When IrCo3 (space group Pm-3m) is calculated with PBEsol (remark: doubtful), the ⟨dNN⟩ is 2.519 angstrom.